First-principles data

* YInGaAlN4 (Pm): DD-r2SCANH calculated band gap 2.66 eV